First-principles data

| Compound | Space group | System | Method | E_f [eV atom⁻¹] |
|---|---|---|---|---|
| PbFeO₃ | R3 | - | DFT-r2SCAN | -1.32 |
| NiPt₅Cu₄ | P4₂ | - | DFT-PBE | -0.09 |
| Li₃Ni₂RuO₆ | C2/m | - | DFT-r2SCAN | -1.60 |
| Na2TlAu3Te3 | R-3c | no spin | r2SCAN+rVV10 | -0.43 |